First-principles data

compound, system, theory, remark, initial-state O 1s core-level shift (CLS) from the mean O binding energy in the defect-free film [eV], initial-state O 1s core-level shift (CLS) from the same atom's binding energy in the pristine structure [eV]
a-InGaZnO4 at a low density of 5.53 g/cm³, "O atom (bonded to 1 In, 1 Ga and 2 Zn; to 2 In, 1 Ga and 1 Zn without the defect; 2.78 Å from the defect) at an O vacancy (charge +2; the missing O was bonded to 2 In and 2 Zn; nearest metals In at 2.0 Å, Zn at 2.5 Å, In at 2.6 Å, Zn at 3.1 Å and Zn at 3.3 Å)", r2SCAN, "not checked against measurements; a learned potential made the glass; includes a lasting rearrangement of the glass; without the cell's charged background, about 0.2 eV higher per unit of positive charge; with the core hole its sign may differ", 0.50, 0.10